Calculations on AuCu₂ intermetallic (Fd-3m) with GGA-PBEsol yield an average volume per atom of 13 Å3/atom. With MACE-MPA-0 (machine-learned potential), we obtain for the tin zirconium niobium oxide Sn₂ZrNbO₆ (Pmm2) (remark: without LO-TO splitting) a top zone-centre optical mode of 728 cm⁻¹. Calculations on Ca3BiCoO6 (R-3c) with r²SCAN yield a total magnetic moment per atom of 0.0 Bohr magnetons per atom. Calculations on the calcium hafnium tin oxide Ca₂HfSnO₆ (Fm-3m) (under 4.5 GPa pressure) with r²SCAN yield an electron effective mass m* of 0.38 m_e.